First-principles data

| Formula | Symmetry | System | Method | N(E) within ~0.2 eV of EF [states/eV per atom] |
|---|---|---|---|---|
| (010)-oriented CaRhBi surface | Pnma | 9.3 Å thin film | r2SCAN | 0.673 |
| (110)-oriented RuPtNi₃Al₅ surface | P4mm | 6.3 Å thin film | vdW-DF2 | 0.512 |